DFT (PBEsol) predicts that Sc6ZnTe2 in P-62m has a formation enthalpy of -0.68 eV/atom.
DFT (PBEsol) gives orthorhombic Fe3Al2 intermetallic in Fdd2, orthorhombic a formation enthalpy of -0.18 eV/atom.
r2SCAN meta-GGA predicts that KBS2 in R-3c has a formation enthalpy of -1.03 eV/atom.
r2SCAN+D3(BJ) predicts that monoclinic In6Ga2Te5SeS2 in Cm, monoclinic (remark: doubtful: it includes the strain energy of another functional's geometry) has a formation enthalpy of -0.50 eV/atom.
r2SCAN+SOC gives Ca4Pt2Pd in R-3m a formation enthalpy of -0.80 eV/atom.
DFT (PBEsol) predicts that trigonal Ba2SH2 in P-3m1, trigonal has a formation enthalpy of -1.17 eV/atom.
GAM gives Mn2ZrWO8 in Cmmm (remark: not the ground state; doubtful: it includes the strain energy of another functional's geometry) a formation enthalpy of -1.86 eV/atom.
optPBE-vdW predicts that orthorhombic Nb3Ru intermetallic in Immm, orthorhombic (remark: doubtful: it includes the strain energy of another functional's geometry) has a formation enthalpy of -0.20 eV/atom.
optB88-vdW gives monoclinic CrPS4 in C2/m, monoclinic (remark: doubtful: it includes the strain energy of another functional's geometry) a formation enthalpy of -0.63 eV/atom.
HSE06 hybrid DFT gives trigonal ScHf3C2S2 in P3m1, trigonal (remark: doubtful: it includes the strain energy of another functional's geometry) a formation enthalpy of -1.49 eV/atom.
BEEF-vdW gives orthorhombic CsRb3F8 (cesium rubidium fluoride) in Immm, orthorhombic (remark: doubtful: it includes the strain energy of another functional's geometry) a formation enthalpy of -1.87 eV/atom.
DFT-LDA gives L12 TiIr3 in Pm-3m, cubic (remark: doubtful: it includes the strain energy of another functional's geometry) a formation enthalpy of -0.71 eV/atom.
BEEF-vdW predicts that Th2Pd2In in P4/mbm (remark: doubtful: it includes the strain energy of another functional's geometry) has a formation enthalpy of -0.77 eV/atom.
DFT-LDA gives MgHg7S2Te6 in Pm (remark: doubtful: it includes the strain energy of another functional's geometry) a formation enthalpy of -0.26 eV/atom.
DFT (PBEsol) predicts that tetragonal LaMn2GeSi in I4mm, tetragonal has a formation enthalpy of -0.52 eV/atom.
MACE-MPA-0 (machine-learned potential) gives orthorhombic HfNbPt2Ge2 (hafnium niobium platinum germanide) in Pmn21, orthorhombic a formation enthalpy of -0.74 eV/atom.
r2SCAN meta-GGA predicts that trigonal K2MgCoH6 (potassium magnesium cobalt hydride) in P-3m1, trigonal has a formation enthalpy of -0.27 eV/atom.
PBEsol+D3(BJ) predicts that monoclinic Sr2GaGeN in P21/m, monoclinic (remark: doubtful: it includes the strain energy of another functional's geometry) has a formation enthalpy of -0.75 eV/atom.
SevenNet-l3i5 (machine-learned potential) gives monoclinic K2Li2PbO4 (potassium lithium lead oxide) in C2/m, monoclinic a formation enthalpy of -1.45 eV/atom.
optPBE-vdW predicts that tetragonal Hf3S (hafnium sulfide) in I-4, tetragonal has a formation enthalpy of -0.72 eV/atom.
DFT (PBEsol) gives tetragonal Sr4Zn4Bi3AsF4 in I4mm, tetragonal a formation enthalpy of -1.73 eV/atom.
PET-MAD-S 1.6 (machine-learned potential) gives monoclinic FrCuAs (francium copper arsenide) in C2/m, monoclinic a formation enthalpy of -0.34 eV/atom.
DFT-LDA predicts that monoclinic GeSi8C in Cm, monoclinic (remark: doubtful: it includes the strain energy of another functional's geometry) has a formation enthalpy of 0.12 eV/atom.
r2SCAN+SOC predicts that YRh3P in I4mm (remark: doubtful: it includes the strain energy of another functional's geometry) has a formation enthalpy of -0.99 eV/atom.